Mg₂HfPd₉ [P4/mmm], In atom occupying a Mg lattice site, substituted fraction x = 1/4
functional: BEEF-vdW
near-Fermi-level density of states (DOS, window half-width ≈ 0.4 eV): 0.751 states/eV per atom

TiMn₂Al [P4/mmm], neutral Ti vacancy defect, 32 atoms/cell
functional: r2SCAN+rVV10
remark: doubtful
near-Fermi-level density of states (DOS, window half-width ≈ 0.4 eV): 0.628 states/eV per atom
spin polarisation in the vicinity of the Fermi level: -35.23 %
net spin magnetic moment per cell: 31.23 Bohr magnetons
largest local magnetic moment (spin contribution): 3.022 Bohr magnetons